DFT results

Calculations on the (100) surface of Ru6Pt (C2/m) (13.3 Å film) with r²SCAN yield an electron work function of 4.67 eV.
Calculations on the tetragonal YAu4Sn (101) surface (P4/mmm) (13.5 Å thick) with r²SCAN+SOC yield an electron work function of 4.60 eV.
With r²SCAN, we obtain for the (10-10) surface of Ca3PtAl3Sn2 (P-62m) (12.5 Å film) an electron work function of 3.30 eV.
Calculations on the rhombohedral VW8Mo4 (10-11) surface (R-3m) (3.8 Å thick) with r²SCAN yield an electron work function of 4.19 eV.